r2SCAN+rVV10 predicts that K3SbSe4 (potassium tetraselenoantimonate) [#161] (T = 300 K) has a frequency below which heat is carried in 100 nm grains (50%) of 35 cm-1 and a frequency below which heat is carried in 100 nm grains (90%) of 114 cm-1. DFT (r2SCAN) predicts that SrZnOSe [P63mc] (at 300 K) has a frequency below which heat is carried in 100 nm grains (50%) of 75 cm-1 and a frequency below which heat is carried in 100 nm grains (90%) of 152 cm-1. r2SCAN+rVV10 gives Ag3Hg2In3Te8 [P-4] (at 300 K) a frequency below which heat is carried in 100 nm grains (50%) of 30 cm-1 and a frequency below which heat is carried in 100 nm grains (90%) of 76 cm-1. r2SCAN+U gives SrFeP2O7 [#14] (T = 600 K) a frequency below which heat is carried in 100 nm grains (50%) of 58 cm-1 and a frequency below which heat is carried in 100 nm grains (90%) of 191 cm-1.